Simulation summary

[transition-state theory on rev-vdW-DF2//r2SCAN+rVV10] methyl-terminated amorphous SiO₂ with residual OH (2.8 Si-CH₃ and 1.4 OH per nm²), a model of SiOCH, reaction Ru(tmm)(CO)3 → Ru(tmm)(CO)2* + CO (Ru(tmm)(CO)3 = tricarbonyl(trimethylenemethane)ruthenium) at a full inhibitor layer of HCOOH (bound by HCOOH + OH* → CHO2* + H2O; 1.4 per nm²), supercell area 1.45 nm², p_gas = 10 Pa (remark: not checked against measurements; an unconfirmed saddle; one patch of a glass that a learned potential made; the slab may have a lower form; with estimated vibrations): Arrhenius Ea of the reaction from the adsorbed state at 250 °C = 1.72 eV, log k (base 10, k in s⁻¹) for the surface reaction from the adsorbed state at 250 °C = -3.5, common logarithm of the rate coefficient for the reverse process (per second) at 250 °C = 9.9, log10 of the reactive sticking probability at 250 °C = -18.1